Simulation summary

We ran PET-OMat-S (machine-learned potential) on NaBiS₂ (space group #6) and found that its lowest zone-centre optic mode frequency (negative when imaginary) is 69.49 cm^-1, its κl,avg (300 K) is 2.006 W/m-K and its directionally averaged lattice thermal conductivity at 300 K without isotope scattering is 2.017 W/m-K.
When Hf2MoPd (space group P4/mmm) is calculated with MACE-MPA-0 (machine-learned potential), the lowest zone-centre optic mode frequency (negative when imaginary) is 73.58 cm^-1.